We ran HSE06+BSE on monoclinic C₂H₄N₂S₂ in P2₁/c and found that its electron–hole binding energy of the lowest direct excitonic state is 1.427 eV and its E_X (lowest bright state) is 2.732 eV.
We ran HSE06+BSE on triclinic C₁₄H₆Mn₂O₆ in P1̄ and found that its electron–hole binding energy of the lowest direct excitonic state is 2.156 eV and its E_X (lowest bright state) is 1.795 eV.